When KSr2NF2 [P-3m1, trigonal] is calculated with DFT-r2SCAN, the electronic part of the relative permittivity (ε_el) is 3.42.

When Na5H5B6O14 [P-1, triclinic] is calculated with DFT-HSE06, the electronic part of the relative permittivity (ε_el) is 2.27, the lowest optical phonon frequency ω_opt(Γ) is -780 1/cm and the frequency of the highest optical mode at the Γ point (LO–TO splitting included) is 3358 1/cm.

When half-Heusler LiZnN is calculated with DFT-r2SCAN, the electronic part of the relative permittivity (ε_el) is 6.47, the frequency of the lowest-lying optical mode is 342 1/cm, the frequency of the highest optical mode at the Γ point (LO–TO splitting included) is 610 1/cm and the frequency of Li vibrating in phase with its periodic images is 461 1/cm.

We ran DFT-r2SCAN on Na4Al3Ge3O12Cl [P-43n, cubic] and found that its electronic part of the relative permittivity (ε_el) is 2.33, its lowest optical phonon frequency ω_opt(Γ) is 79 1/cm, its frequency of the highest optical mode at the Γ point (LO–TO splitting included) is 949 1/cm and its average frequency of the IR-active modes is 174 1/cm.